In the lab, AlF3 (R-3c) shows a static permittivity of 6. With DFT-r2SCAN, we obtain for alpha-AlF3 (#167) a Tr(ε∞)/3 of 1.90, an isotropic average of the static dielectric tensor of 4.6, a mean polar optical phonon energy of 82 meV and a mean energy of the phonon modes ⟨Eph⟩ of 49 meV.
With DFT-r2SCAN, we obtain for AgHg2GaS4 (#121) a Tr(ε∞)/3 of 7.98.
With DFT-r2SCAN, we obtain for NaDy(SO4)2·H2O (#152) a Tr(ε∞)/3 of 2.56.
With DFT-r2SCAN, we obtain for NaLiCO3 (#189) a Tr(ε∞)/3 of 2.24.
With DFT-r2SCAN, we obtain for SrTa2V2O11 (Cm) a Tr(ε∞)/3 of 4.18.
With DFT-r2SCAN, we obtain for ZnTa2N4 (#227) a Tr(ε∞)/3 of 11.04.
With DFT-r2SCAN, we obtain for BaNb2O6 (Pmma) a Tr(ε∞)/3 of 5.25.
With DFT-r2SCAN, we obtain for BiV3O9 (C2221) a Tr(ε∞)/3 of 4.41.
Calculations on Ag3PO4 (P-43n) with DFT-r2SCAN yield a Tr(ε∞)/3 of 4.10.
With DFT-r2SCAN, we obtain for CaAl12O19 (#194) a Tr(ε∞)/3 of 3.08.
Calculations on AgCd2GaSe2S2 (#8) with r²SCAN+rVV10 and r²SCAN yield a Tr(ε∞)/3 of 6.95.
Calculations on W2SeS3 (#6) with DFT-r2SCAN yield a Tr(ε∞)/3 of 11.00, an isotropic average of the static dielectric tensor of 11.0, a mean polar optical phonon energy of 33 meV and a mean energy of the phonon modes ⟨Eph⟩ of 32 meV.
Calculations on tetragonal CsReO4 (#141) with DFT-r2SCAN yield a Tr(ε∞)/3 of 2.52.
Calculations on BaLa2TiN4 (#63) with DFT-r2SCAN yield a Tr(ε∞)/3 of 7.25.
With DFT-r2SCAN, we obtain for cubic AgIn5S8 a Tr(ε∞)/3 of 7.06.
With r²SCAN+rVV10 and r²SCAN, we obtain for TeSe2 (#166) a Tr(ε∞)/3 of 15.93.